Calculations on Li2SrTaNbO7 (P4/nmm) with PBEsol yield a mean atomic volume of 12 Å³/atom.
Calculations on W2Se3Te (P3m1) (at 4 GPa) with rev-vdW-DF2 yield a mean atomic volume of 20 Å³/atom.